First-principles data

Crystal, Space group, Case, Method, Result
Ti4P5, I4/m, -, PET-OMAD-S (machine-learned potential), elastic stiffness coefficient c44 35.07 GPa; isotropic Poisson ratio (VRH) 0.228; longitudinal sound speed in the polycrystalline material 6.277 km/s; polycrystalline shear wave velocity 3.725 km/s; elastic Debye temperature θD 490.5 K
orthorhombic GaSbSc2, "Cmcm, #63", "-3.6% uniaxial strain along [001], other dimensions held", DFT (r2SCAN), mean nearest-neighbour (NN) spacing 2.776 Å; maximum distance from Sc to its first-shell neighbors 3.225 Å